Calculated properties

RuHf₄N₄ [I4/m] | r²SCAN | density ρ 13.06 g cm⁻³ | nearest-neighbor distance averaged over all atoms 2.172 Å | a-axis lattice constant 7.054 Å | unit-cell parameter c 4.453 Å | average Ru-site bond length (4 nearest neighbors) 2.295 Å
NiCuRu₄Ta₂ [P4/mmm] | r²SCAN | density ρ 13.27 g cm⁻³ | nearest-neighbor distance averaged over all atoms 2.670 Å | a-axis lattice constant 3.893 Å | unit-cell parameter c 7.336 Å | average Cu-site bond length (12 nearest neighbors) 2.706 Å
Ge₆HfSe₈ [R-3] | r2SCAN+rVV10 | density ρ 5.301 g cm⁻³ | nearest-neighbor distance averaged over all atoms 2.551 Å | a-axis lattice constant 9.157 Å | unit-cell parameter c 16.12 Å | average Hf-site bond length (6 nearest neighbors) 2.688 Å
Ni3Ag2Cu2 [I4mm] | r²SCAN | density ρ 9.672 g cm⁻³ | nearest-neighbor distance averaged over all atoms 2.501 Å | a-axis lattice constant 2.694 Å | unit-cell parameter c 24.55 Å | average distance from the Ni site to its first coordination shell 2.537 Å
Zn2Cd6S7Se [P3m1] | r²SCAN | density ρ 4.724 g cm⁻³ | nearest-neighbor distance averaged over all atoms 2.484 Å | a-axis lattice constant 4.084 Å | unit-cell parameter c 26.98 Å | average Zn-site bond length (4 nearest neighbors) 2.432 Å
ordered In₀.₆Al₀.₄As [C2/m] | r²SCAN | density ρ 6.089 g cm⁻³ | nearest-neighbor distance averaged over all atoms 2.693 Å | a-axis lattice constant 13.02 Å | b 3.881 Å | unit-cell parameter c 9.654 Å | β (conventional cell) 120.2 deg
PbSrCl₆ [R-3] | r²SCAN | density ρ 3.383 g cm⁻³ | nearest-neighbor distance averaged over all atoms 2.607 Å | a-axis lattice constant 10.72 Å | unit-cell parameter c 7.512 Å | average distance from the Cl site to its first coordination shell 2.554 Å
Al₂Cd₃Sr [P6/mmm] | r²SCAN | density ρ 5.639 g cm⁻³ | nearest-neighbor distance averaged over all atoms 2.940 Å | a-axis lattice constant 6.042 Å | unit-cell parameter c 4.459 Å | average Cd-site bond length (8 nearest neighbors) 2.926 Å
Pd₃HfTe₂Se₆ [P1] | r²SCAN | density ρ 7.181 g cm⁻³ | nearest-neighbor distance averaged over all atoms 2.557 Å | a-axis lattice constant 6.783 Å | b 6.954 Å | unit-cell parameter c 7.556 Å | average Hf-site bond length (6 nearest neighbors) 2.709 Å
InB₃N₂Sb₂ [Pmm2] | r2SCAN+rVV10 | density ρ 5.147 g cm⁻³ | nearest-neighbor distance averaged over all atoms 1.881 Å | a-axis lattice constant 3.489 Å | b 6.411 Å | unit-cell parameter c 6.041 Å | average Sb-site bond length (3 nearest neighbors) 2.014 Å
Bi₃Cu₄K [P4/mmm] | r²SCAN | density ρ 8.348 g cm⁻³ | nearest-neighbor distance averaged over all atoms 2.799 Å | a-axis lattice constant 3.703 Å | unit-cell parameter c 13.35 Å | average Cu-site bond length (9 nearest neighbors) 2.799 Å
WTa2S2Se4 [P3m1] | r2SCAN+D3(BJ) | density ρ 8.028 g cm⁻³ | nearest-neighbor distance averaged over all atoms 2.531 Å | a-axis lattice constant 3.352 Å | unit-cell parameter c 19.67 Å | average Ta-site bond length (6 nearest neighbors) 2.571 Å
Pt₇Zr₄Ge₆ [Im-3m] | r²SCAN | density ρ 12.51 g cm⁻³ | nearest-neighbor distance averaged over all atoms 2.678 Å | a-axis lattice constant 8.316 Å | average distance from the Pt site to its first coordination shell 2.600 Å
Mg2CdCo4O7 [R3m] | r²SCAN | density ρ 4.896 g cm⁻³ | nearest-neighbor distance averaged over all atoms 1.972 Å | a-axis lattice constant 3.253 Å | unit-cell parameter c 56.49 Å | average Co-site bond length (4 nearest neighbors) 1.975 Å
Co₃Cr [Pmmm] | PBEsol | density ρ 9.275 g cm⁻³ | nearest-neighbor distance averaged over all atoms 2.425 Å | a-axis lattice constant 2.430 Å | b 3.450 Å | unit-cell parameter c 4.885 Å | average Co-site bond length (12 nearest neighbors) 2.436 Å
GaBN₂ [Pmma] | r2SCAN+rVV10 | density ρ 3.873 g cm⁻³ | nearest-neighbor distance averaged over all atoms 1.543 Å | a-axis lattice constant 6.652 Å | b 2.765 Å | unit-cell parameter c 5.061 Å | average Ga-site bond length (3 nearest neighbors) 1.801 Å